Formula	System	Functional	Remark	Result
bare (0001)-oriented ruthenium surface	surface Ru atom (bonded to 9 Ru, and to S of the adsorbate; 0.1 Å above the adsorbate-free surface's top heavy atom) beside intact adsorbed COS, coverage 0.99 per nm²	r2SCAN on r2SCAN+rVV10 geometries	at best metastable, as a reacted form is lower	ground-state Bader charge of Ru -0.01 e; final-state partial charge on Ru from Bader analysis, including the charge of the core hole -0.28 e
amorphous Al₂O₃ with 7.2 OH groups/nm²	Ru atom (in a molecule with no bond to the surface; bonded to 10 C) of intact adsorbed (2,4-dimethylpentadienyl)(ethylcyclopentadienyl)ruthenium, coverage 0.90 per nm²	r2SCAN on r2SCAN+rVV10 geometries	one small patch, and a learned potential made the glass; the surface is metastable, as it has a lower form	ground-state Bader charge of Ru 0.62 e; final-state partial charge on Ru from Bader analysis, including the charge of the core hole 0.35 e; ΔN_Bader of the adsorbate (core-hole state minus ground state, overestimates charge transfer) 0.07